Calculated properties

compound & space group & case & theory & calculated minimum vertical band gap [eV] \\
\hline
Mg2ZrO4 & Imma, orthorhombic & +3% uniaxial strain parallel to [010] & HSE06@PBE & 6.005 \\
BaSnHf2O6 & Pmm2 & - & HSE06@PBE & 4.226 \\